LuAgMgS3 [P3m1] | r2SCAN with independent particles and HSE06's gap, where absorption reaches 1 per μm (remark: by direct transitions alone, 1.48 eV above the indirect gap) | photon energy at α = 1 × 10⁴ cm⁻¹: 3.13 eV
Rb₃(NO₂)Br₂ [No. 1], gap: HSE06, wavelength: 589, thickness: 500 | r2SCAN+rVV10 with independent particles and HSE06's gap, where absorption reaches 1 per μm (remark: by direct transitions alone, 0.14 eV above the indirect gap) | photon energy at α = 1 × 10⁴ cm⁻¹: 4.74 eV